Calculations on the reaction O-H* + RuO4 → O-RuO3(OH)* at a full inhibitor layer of octylphosphonic acid (bound by OctPO3H2 + OH* → PC8H18O3* + H2O; 4.1 per nm²), less one molecule per cell, on non-crystalline SiO2 with 4.1 surface OH groups per square nanometer (1.45 nm² surface unit cell, gas-phase pressure of 10 Pa) with transition-state theory on optB88-vdW//r²SCAN+rVV10 (remark: not checked against measurements; an unconfirmed saddle; one patch of a glass that a learned potential made; the product can fall back, so it assumes a further step that takes 1 s; the reference layer relaxed to a lower form; the slab has a lower form; with estimated vibrations) yield a log10(r_net / s⁻¹) per site at 150 °C, competing reactions neglected of -21.2, a log10(r_net / s⁻¹) per site at 250 °C, competing reactions neglected of -19.5 and a log10(r_net / s⁻¹) per site at 350 °C, competing reactions neglected of -18.3. Calculations on Ti on Al's site in Al2Ti [Cmmm] (the 2d Al site, with the a axis shorter than b) with DFT (r2SCAN) (remark: it's magnetic in only some functionals) yield a relaxation volume in a 216-site supercell of 4.3 Å^3, a shortest defect–Ti distance of 2.78 angstrom, a Q_Bader(Ti), defect atom of 0.73 e and a m_loc(Ti defect), sign relative to the total moment of the cell of 1.00 μ_B. Calculations on HBr adsorbed on bare amorphous InGaZnO4 (coverage 0.86 per nm², reacted: split into Br (on Zn) and H (on O), 1 Br-H bond opened) with r²SCAN+rVV10 (remark: not checked against measurements; one small patch, and a learned potential made the glass) yield a ΔE_ads, reactive, from the gas phase (exothermic < 0) of -2.82 eV. With rev-vdW-DF2, we obtain for the reaction HMe-amd* → Me-amd* + H* on Ni-terminated δ-Ni2Si(100) (axes b < a < c) (HMe-amd: N,N'-dimethylacetamidine, Me-amd: N,N'-dimethylacetamidinate) (remark: this method missed its lab check) a reaction barrier measured from the adsorbed reactant of 0.92 eV and a saddle-point energy with respect to the gaseous reactant of -1.06 eV. With r²SCAN+rVV10, we obtain for zinc blende Al0.75Sc0.25N with Ti on 18.8% of the cation sites and compensating vacancies on 6.25% of the cation sites (stress-free, one quasi-random Al24Sc12Ti9N48 cell) an average effective coordination number of Al of 4.0, an average bond length of Al of 1.902 angstrom, an average effective coordination number of Sc of 4.1, an average bond length of Sc of 2.103 angstrom, an average effective coordination number of Ti of 3.9 and an average bond length of Ti of 1.920 angstrom. Calculations on O-site N in amorphous Ga-Zn mixed oxide ([Ga]:[Zn] = 1:2) (O site, originally CN = 4 with r(O–Zn) = 1.95, 1.97, 2.00, 2.02 Å) with HISS (remark: a learned potential made the glass; not checked against measurements, and a related check on crystals missed; a single hole may be bound too weakly; one site in one model) yield an effective correlation energy U of 0.84 eV. Calculations on the gas-phase ion-pair formation e⁻ + Ir(SiH3)(CO)3 → Ir(SiH3)(CO)2⁻ + CO⁺ + e⁻ with PBE0-D3(BJ)//ωB97X-D3(BJ) (remark: not checked against measurements) yield a thermochemical reaction threshold ΔE(0 K) of 13.93 eV. Calculations on gaseous TaEtCl (name: chloro(ethyl)tantalum) with ωB97X-D3(BJ) (remark: a ground state's spin is unsure) yield a net Hirshfeld charge on the Ta atom of 0.26 e, a Hirshfeld (stockholder) charge of the coordinated ethyl group of -0.06 e, a net Hirshfeld charge on the Cl atom of -0.20 e, a Hirshfeld spin population on the Ta atom of 0.97, a Hirshfeld spin pop. on Et of 0.02 and a Hirshfeld spin population on the Cl atom of 0.01.